vdW-DF3-opt2 run on orthorhombic SrAg2GaSn (#44) (remark: doubtful: it includes the strain energy of another functional's geometry) finished: energy of formation = -0.36 eV/atom
r2SCAN+D3(BJ)-ATM run on Ta6S11Br (P31m), close pair finished: density of states within about 0.4 eV of the Fermi level = 0.526 states/eV per atom
HSE06 run on Nb3B4 (C2/m), V substituting for Nb (7-fold site), 1 in 15 finished: density of states within about 0.4 eV of the Fermi level = 0.255 states/eV per atom
PBEsol run on MgSc2B6 (P6/mmm), (10-10) surface, 4.7 Å film finished: surface energy = 3.29 J/m2
r2SCAN run on tetragonal La2CuZn4Ga3 (#115), H_{i}^{0}, 30-atom host supercell finished: largest shift of a host atom = 0.103 Å
PBEsol run on ErCrO4 (I41/a), (001) surface, 5.6 Å film finished: mean distance to the nearest neighbour = 1.773 Å, distance between the film's outermost nuclei = 4.597 Å, shortest distance between two atoms = 1.653 Å
revTPSS run on wurtzite AlP (11-20) surface (#186), film 3.9 angstroms in thickness (remark: doubtful: it includes the strain energy of another functional's geometry) finished: surface energy = 0.74 J/m2
r2SCAN run on tetragonal Hf4MnRh3 (110) surface (#123), film 4.5 angstroms in thickness (remark: doubtful) finished: work function = 3.97 eV
HISS run on monoclinic AgAuS2 (010) surface (#12), film 7.2 angstroms in thickness finished: work function = 4.75 eV
r2SCAN run on Ta3W3C2N4 (P3m1), neutral Ta vacancy (site 1 of 3), 48-atom cell finished: mean outward shift of the defect site's first shell of neighbours = 0.065 Å, largest shift of a host atom = 0.150 Å
HSE06 run on rhombohedral BaNiCu2 (#160) finished: calculated band gap = 0.00 eV
HISS run on orthorhombic TiTe5 (#63) finished: calculated band gap = 0.00 eV
r2SCAN+rVV10 run on ZrNb2Te6 (C2/m), sheet, 1 layer (remark: doubtful: the cells may differ in a second way, such as a distortion that only some of them made, so their differences needn't come from the stated change) finished: density of states within about 0.2 eV of the Fermi level = 0.705 states/eV per atom
optPBE-vdW run on tetragonal Sr2AuGa4Ge3 (#115), Ag_{Au}, site fraction 1/4 finished: density of states within about 0.4 eV of the Fermi level = 0.319 states/eV per atom
PET-OMAD-S (machine-learned potential) run on orthorhombic MgGeAsP (#24) finished: bulk modulus = 60 GPa
SOGGA run on BaCoSi2, (100) film, about 10 Å thick (on the ordered crystal's own axes), with La for the outermost Ba finished: work function = 3.66 eV
r2SCAN run on tetragonal ordered Sr1.5Ca0.5Zn (#99) finished: density of states within about 0.2 eV of the Fermi level = 0.824 states/eV per atom
r2SCAN run on Ca6SeTe5 (C2/m) finished: mean distance from Te to its 6 nearest neighbours = 3.180 Å
r2SCAN run on orthorhombic BeHgZnS3 (100) surface (#44), film 5.6 angstroms in thickness finished: surface energy = 0.49 J/m2
PBEsol+DMFT run on monoclinic GaVO4 (#13) finished: largest lasting moment of a d shell in the paramagnet = 0.000 μB, largest instantaneous moment of a d shell = 1.444 μB
PET-OMat-S (machine-learned potential) run on orthorhombic Zr3PAs (#63) finished: elastic Debye temperature = 325.1 K
r2SCAN run on tetragonal Ta5Mo4Ni (101) surface (#123), film 9.4 angstroms in thickness finished: density of states within about 0.2 eV of the Fermi level = 0.930 states/eV per atom
r2SCAN run on rhombohedral RhPt3Al4 (#146) finished: lattice constant a = 6.869 Å, lattice constant c = 8.416 Å
mBEEF run on monoclinic Fr4IrO4 (#12), V_{Fr}^{0} (4-fold site), 36-atom simulation cell, with respect to the elemental phases (remark: not the ground state; doubtful: it includes the strain energy of another functional's geometry) finished: defect formation energy = 0.87 eV